Calculated properties

Q: What does a learned potential, on a structure that it relaxed and DFT didn't give for the zinc indium tin oxide ZnIn2SnO6 (No. 73) (partner: Ag(111))?
A: The MLIP work of adhesion Wad with Ag(111) (MLIP-relaxed structure, no DFT relaxation) is 0.91 J/m2, the wetting ratio Wad/2γ with Ag(111) (ML potential at its own optimized geometry, not DFT-optimized) is 0.37 and the ML-potential excess energy per unit area of the interface with Ag(111) (relaxed with the same potential only, not with DFT) is 1.49 J/m2.